DFT results

wurtzite Al₀.₆₇Sc₀.₃₃N alloyed with B at 8.33% of the cation sites ((0001) film, biaxial strain ε = -3%, one Al₂₈Sc₁₆B₄N₄₈ quasirandom cell, no domain walls) was studied in r2SCAN+rVV10 (remark: this method missed its lab check), where its out-of-plane d33,f of a substrate-clamped film equals 5.81 pm/V.